amorphous indium gallium zinc oxide with an atomic ratio of In:Ga:Zn = 3:2:1, O atom (bonded to 1 In and 3 Zn at 1.95 to 2.25 Å), defect-free, quenched sample 7 by LAK on r²SCAN geometries (remark: such values missed their lab check; a learned potential made the glass; the sign means little, as η is near 1) → ¹⁷O quadrupole coupling C_Q (eQV_zz/h) -1.98 MHz
ruthenium deposition on the (101̄5) face of ruthenium by thermal ALD with successive exposures to Ru(2,4-dimethylpentadienyl)(EtCp) and HCOOH, doses: 10 Pa for 2 s then 100 Pa for 10 s, with 5 s purges, dmpd: 2,4-dimethylpentadienyl by a mean-field microkinetic model on rev-vdW-DF2 (worse than guessing on published processes) (remark: this model missed its lab check; every site acts as a step edge in the model; the precursor already loosens a ligand as it lands; the model has no sink for the precursor's carbon, so any that stays limits growth; self-limited growth) → net Ru gain per ALD cycle at a substrate temperature of 400 °C 1.4 atoms/nm²
Ge, interstitial Co, charge +1, 2 unpaired electrons by DFT (PBEsol) (remark: the host's gap nearly or wholly closes in this functional; sensitive to a small gap between the defect's levels) → stretching force constant between cobalt and each of its 4 nearest germanium atoms 2.1 eV/Å², Co–Ge stretching force constant for the 5th to 10th nearest Ge atoms 0.5 eV/Å²
aminated monoclinic HfO2(001), with 3.8 bridging NH2 and 3.8 bridging OH per nm², reaction N-H* + ZnEt2 → N-ZnEt* + C2H6 (first ligand exchange), 1.06 nm² cell by r²SCAN+rVV10 → highest occupied level of the slab relative to the vacuum level after the reaction and removal of any gaseous product -5.96 eV, E_LUMO − E_vac of the slab after reaction, with any gaseous byproduct removed -2.06 eV, change in slab dipole per cell along the outward normal from before to after the step, once any volatile product has left -0.15 e Å